## clean Cu(111) vs. amorphous HfO₂ with 6.7 OH/nm², initial uptake of methoxo(methyl)bis(methylcyclopentadienyl)hafnium with no inhibitor, precursor pressure of 10 Pa
transition-state theory on rev-vdW-DF2//r2SCAN+rVV10 (no better than guessing on published processes) results
remark: this method missed its lab check on sticking probabilities; first steps on ideal surfaces, not a film's selectivity; one patch of a glass that a learned potential made; the limits are for a further step that takes 1 s or no time; this approach missed its lab check on selectivity; uptake on Cu(111) may be too high; uptake on HfO2 may be too low
lower limit of the common logarithm of the Cu(111)-to-HfO₂ uptake-rate ratio at 150 °C: -7.8
lower limit of the common logarithm of the Cu(111)-to-HfO₂ uptake-rate ratio at 250 °C: -6.5
lower limit of the common logarithm of the Cu(111)-to-HfO₂ uptake-rate ratio at 350 °C: -5.3
upper limit of log10 of the uptake rate on Cu(111) over that on HfO₂ at 150 °C: 0.4
upper limit of log10 of the uptake rate on Cu(111) over that on HfO₂ at 250 °C: 0.2
upper limit of log10 of the uptake rate on Cu(111) over that on HfO₂ at 350 °C: 0.3